Formula	Symmetry	Method	Calculated minimum direct band gap [eV]	Calculated band gap including spin-orbit coupling [eV]
KHTe2O6F2	P1	HSE06	3.55	3.55